DFT results

FePt4Pd4 [I4/mmm]
functional: OFR2
DOS within ~0.4 eV of EF: 1.080 states/eV per atom
spin polarization near EF: -9.97 %
largest single-site spin moment (m_max): 3.351 μ_B